First-principles data

| Compound | System | Method | Remark | Quadrupole coupling eQVzz/h of ⁹¹Zr [MHz] |
|---|---|---|---|---|
| monoclinic zirconia | pair made of a substitutional Cl impurity at the O site and a substitutional Ta impurity at the Zr site, charge +1, spin 1/2, on the O site with 3 Zr at a mean 2.09 Å, about C1 symmetry, nucleus: Zr with 7 O at 2.05 to 2.26 Å, 3.49 Å from the atom with the most spin | r2SCAN on HSE06 geometries | not checked against measurements | -21.8 |